Calculated properties

Crystal & Symmetry & Case & Theory & Remark & Result \\
\hline
amorphous InGaZnO4 (cooled at 3 K/ps) & - & In atom (bonded to 5 O; to 6 O without the defect; 2.36 Å from the defect) at an O vacancy (charge 0; the missing O was bonded to 2 In and 1 Ga; nearest metals Ga at 1.6 Å, In at 1.8 Å, In at 2.4 Å, Ga at 3.3 Å and Zn at 3.4 Å) & r2SCAN & not checked against measurements; a learned potential made the glass; with the core hole its sign may differ & ΔE$_B$(In 1s, initial state) with respect to the pristine-film In average 0.31 eV; initial-state In 1s core-level binding energy shift relative to the same atom in the defect-free structure 0.32 eV \\
dissociative electron attachment to gas-phase Si(O)H(OH) yielding SiO(OH)⁻ + H & - & - & B2GP-PLYP-D3(BJ)//ωB97X-D3(BJ) & not checked against measurements & thermodynamic threshold energy at 0 K 1.19 eV \\
cubic boron arsenide & F$\bar{4}$3m, no. 216 & Mg$_\text{i}$, +2 charge state, 1 × 10²⁰ defects per cm³, excluding phonon scattering by free carriers & r2SCAN + T-matrix and Boltzmann transport & this method missed its lab check on dopants that give free carriers & mean inverse phonon lifetime at 1.5 THz from defect-induced force-constant changes alone 0.10 ns⁻¹; mean inverse phonon lifetime at 2 THz from defect-induced force-constant changes alone 0.36 ns⁻¹; mean inverse phonon lifetime at 3 THz from defect-induced force-constant changes alone 2.3 ns⁻¹; mean inverse phonon lifetime at 4 THz from defect-induced force-constant changes alone 13 ns⁻¹; mean inverse phonon lifetime at 6 THz from defect-induced force-constant changes alone 88 ns⁻¹; mean inverse phonon lifetime at 8 THz from defect-induced force-constant changes alone 84 ns⁻¹ \\
Se–Ag pair (neutral atoms, isolated) & - & ΔE = E$_{pair}$ − ΣE_atom, lowest electronic state identified & scalar-relativistic LDA & not checked against measurements & two-body interaction energy at 1.3 Å separation 40.67 eV; two-body interaction energy at 1.4 Å separation 24.68 eV; two-body interaction energy at 1.5 Å separation 14.44 eV; two-body interaction energy at 1.6 Å separation 7.829 eV; two-body interaction energy at 1.8 Å separation 0.817 eV; two-body interaction energy at 2 Å separation -1.942 eV \\
one oxygen atom introduced into the amorphous Ru$_{37}$Ta$_{37}$N$_{26}$ structure & - & one structural model, energetically preferred site, distances to Ta: 2.05, 2.15, 2.17 Å & r2SCAN & a learned potential made the glass & partial charge on oxygen from Bader analysis -1.24 e; approximate partial molar volume of oxygen (per atom) 0.3 Å³; maximum host-atom displacement d$_{max}$ (found for tantalum) 0.42 Å \\
6-atom Ni cluster on bare W-terminated WC(0001) & - & most stable 3D or vertical isomer & r2SCAN+rVV10 & - & minimum intra-cluster Ni-Ni bond length 2.27 Å; min. distance to a surface tungsten atom 2.38 Å; sum of the Bader charges of the cluster atoms -1.70 e; total Hirshfeld spin moment of the cluster 2.3 μ_B; cluster/support interaction energy with the isolated cluster kept at its adsorbed geometry (positive for attraction) 15.43 eV \\
one O-for-Si substitution 3.1 Å deep in PtSi(011) with Si termination & - & oxygen atom shifts off its nominal site on relaxing, crystal axes b < a < c & RPBE on rescaled rev-vdW-DF2 geometries & the same calculation in rev-vdW-DF2 missed its lab check on pure metals; a whole plane shifted sideways, so it may depend on the slab's size & substitution energy ΔE$_{sub}$ (O reservoir: H$_2$O gas minus H$_2$, Si reservoir: solid Si) 2.40 eV; segregation energy E$_{seg}$ with respect to the same type of site at a depth of 5.1 Å (negative if this site is favoured) -0.72 eV \\
the gas-phase dissociation Si(OH)⁻ → Si⁻ + OH & - & - & ωB97M-V//ωB97X-D3(BJ) & not checked against measurements & ΔE$_{diss}$(0 K) 4.13 eV \\
gas-phase dissociative ionization e⁻ + MeOCH2CH2OMe → CH3OCH2CH2 + OCH3⁺ (rearranged) + 2 e⁻ & - & parent molecule: 1,2-dimethoxyethane & PBE0-D3(BJ)//ωB97X-D3(BJ) & - & thermodynamic threshold energy at 0 K 10.73 eV \\
gaseous ScF3 & - & - & PBE0-D3(BJ) & - & permanent electric dipole moment 0.00 D; HOMO eigenvalue -11.20 eV; theoretical HOMO-LUMO energy gap 8.62 eV; zero-point vibrational energy 14.9 kJ/mol; standard entropy S° at 298 K 298 J/(mol K); calculated harmonic wavenumber of the strongest IR absorption band 723 1/cm \\
D023 Al3Zr(114) / 7.7 Cl atoms per nm² / D023 Al3Zr(114) junction & - & listed bottom first, close-packed rows parallel across the junction, the two leads twinned & LAK + Landauer transport & the same calculation in r2SCAN missed its lab check on sharp joins of pure metals; an idealized interface; a lower structure may exist & resistance–area product (RA) 8.30 fΩ m²; electron reflection coefficient R (mean) 75.9 %; area-normalised Landauer conductance, G/A 0.09148 ×10¹⁵ S/m² \\
cleavage of iodine from surface-bound SiIOCH(CH$_3$)$_2$, with SiOCH(CH$_3$)$_2$ and I both staying adsorbed, on C54-TiSi$_2$(111) terminated by silicon & - & - & optB88-vdW//rev-vdW-DF2 & the same calculation in rev-vdW-DF2 missed its lab check; no saddle, as the path falls straight to the products & peak energy of the proposed reaction pathway with respect to the adsorbed reactant 0.41 eV \\
a-SiO$_2$ with 4.1 OH/nm² & - & reaction O-Si(OEt)3* + H2O → O-Si(OH)(OEt)2* + EtOH (co-reactant's ligand exchange; following O-H* + Si(OEt)4 → O-Si(OEt)3* + EtOH; the grafted Si is bonded to one O of the surface), slab model with a 1.45 nm² lateral cell & transition-state theory on HSE06-D3(BJ)//r2SCAN+rVV10 & r2SCAN+rVV10 missed its lab check on barriers; a higher saddle may lie on the way; a lower path may exist; one patch of a glass that a learned potential made & log10 of the rate constant in s⁻¹ from the adsorbed state at 300 °C 1.9; log10 of the rate constant in s⁻¹ from the adsorbed state at 400 °C 3.2 \\
the reaction SiH2I2* → SiHI2* + H* on Si-terminated MnP-type RhSi(011) (axes b < a < c) & - & - & rev-vdW-DF2 & not checked against measurements & reaction energy relative to isolated adsorbed species, without coadsorbate interactions -1.41 eV \\
gas-phase reaction P(iPr)3 → P(iPr)2 + iPr & - & - & ωB97M-V//PBE0-D3(BJ) & - & bond-breaking enthalpy at 298 K 279.0 kJ/mol; G(products) − G(reactants) at 298 K and 1 bar 216 kJ/mol; G(products) − G(reactants) at 500 K and 1 bar 174 kJ/mol; G(products) − G(reactants) at 700 K and 1 bar 132 kJ/mol \\
gas-phase ion-pair formation e⁻ + SbH2(NHMe) → SbH2⁻ + NHMe⁺ (rearranged) + e⁻ & - & - & CCSD(T)//ωB97X-D3(BJ) & not checked against measurements & thermodynamic threshold energy at 0 K 6.95 eV \\
surface reaction CHCHCCHO* + O* ⟶ CHCHCCO* + OH* on the Ru(10$\bar{1}$5) slab & - & - & r2SCAN+rVV10//rev-vdW-DF2 & not checked against measurements & reaction energy relative to isolated adsorbed species, without coadsorbate interactions 0.32 eV \\
rutile TiO2 with 2 P for Ti and 2 N for O in 8 formula units & - & lowest arrangement found, stress-free, space group C2, the ideal rutile cell's axes a ≤ b & PBEsol on r2SCAN+rVV10 geometries & this method missed its lab check; the rutile cell is partly reconstructed & a-axis high-frequency permittivity ε$_∞$ 5.74; b-axis optical permittivity 5.74; optical-frequency dielectric constant for E ∥ c 7.44 \\
PdBiSe & P2$_1$3, no. 198 & r²SCAN geometry & r2SCAN & - & ⟨v$_F$⟩ 4.53 ×10⁵ m/s \\
pristine Mo(110) & - & band of the Ti-Cl stretch of Cl bonded to Mo and Ti (one mode per cell) at the reacting site after the step TiCl4 → TiCl3* + Cl*, computational cell 1.1 nm² in area & rev-vdW-DF2 & not checked against measurements; the product may have lower forms & I$_{IR}$ per cell (E ⊥ surface) 2.6 km/mol \\
wurtzite AlN & P63mc & B on Al's site next to B on Al's site, in its lowest form at each charge & DD-r2SCAN & not checked against measurements & minimum principal component of the elastic dipole tensor, charge state +1, Fermi level at the valence band maximum (positive for expansion) -28.0 eV; middle of the three eigenvalues of the elastic dipole P, charge state q = +1, Fermi level pinned at the VBM, P > 0 for expansion -20.2 eV; elastic dipole tensor, max. principal value (q = +1, E$_F$ at VBM, > 0 for expansion) -11.9 eV \\
Al(acac)(CH3)2 adsorbed on Co(0001) & - & acac: acetylacetonate & optB88-vdW//rev-vdW-DF2 & the same calculation in rev-vdW-DF2 missed its lab check on binding energies & Gibbs free energy change on adsorption (harmonic) at 200 °C and 10 Pa 0.25 eV; Gibbs free energy change on adsorption (harmonic) at 300 °C and 10 Pa 0.58 eV; Gibbs free energy change on adsorption (harmonic) at 400 °C and 10 Pa 0.91 eV \\
wurtzite gallium nitride & P6$_3$mc, no. 186 & Li$_\text{i}$, charge +1, atom: Ga with 4 N at 1.89 to 2.01 Å and 1 Li at 2.32 Å, 2.3 Å from the defect & PBEsol ΔSCF on r2SCAN geometries & such values missed their lab check, which had only other elements & E$_B$(Ga 2p) − E$_B$(Ga 2p, perfect crystal) 0.62 eV \\
N3≡Ga• dangling bond near the Al$_2$O$_3$/Al$_{0.25}$Ga$_{0.75}$N(0001) interface & - & 0.9 Å into the Al0.25Ga0.75N from interface 1, the Ga face, (0001), of Al0.25Ga0.75N against Al2O3, total charge 0, reaction: Ga-H + HF → Ga-F + H2 & r2SCAN & one path at one site in one model; an end point may not be fully relaxed; not checked against measurements & forward activation energy 0.25 eV \\